Computed values

Calculations on Au2TiMoO6 (space group P4/mmm) with DFT (PBE) (remark: doubtful) yield a mean density of states in a window of roughly ±0.2 eV centred on EF of 0.221 states/eV per atom.
With DFT (PBE), we obtain for ordered In0.5Ga0.5P0.5As0.5 (space group Pmn2_1) (biaxially strained by -2% in the (001) plane) a directional harmonic mean hole mass ⟨1/mh*⟩⁻¹ of 0.065 m_e, an energy difference ΔE with respect to the unstrained lattice of 6.339 meV atom⁻¹ and an average in-plane stress (σxx + σyy)/2 (tensile > 0) of -2.027 GPa.
Calculations on Fe4Pt5Ni7 (space group P-4m2) (+1.5% [100]/[001] shear strain) with DFT (PBEsol) yield a total magnetic moment per atom of 1.17 μB/atom.
With HSE06@PBE, we obtain for wurtzite ZnS (space group P6_3mc) (initial structure: wurtzite) a calculated Eg of 3.38 eV. In experiments on ZnS (P63mc), the band gap is 3.91 eV (2H, 2 K, gap at Gamma).
With r2SCAN meta-GGA, we obtain for ordered Ge0.5Si0.5O2 (space group I-4) (biaxially strained by +1.2% in the (110) plane) an electron band mass of 0.54 m_e.
With SevenNet-0+D3(BJ) (machine-learned potential), we obtain for AsF5 (space group I4/m) (biaxially strained by +0.8% in the (001) plane) an energy difference ΔE with respect to the unstrained lattice of 0.105 meV atom⁻¹ and an average in-plane stress (σxx + σyy)/2 (tensile > 0) of 0.145 GPa.
Calculations on ScTaO4 (space group P-4m2) (at 10 GPa) with PET-OMAD-S (machine-learned potential) yield a mean atomic volume of 9.9 Å3/atom.
With PBEsol0, we obtain for B5P2As2Sb (space group I-4m2) a calculated minimum vertical band gap of 1.663 eV.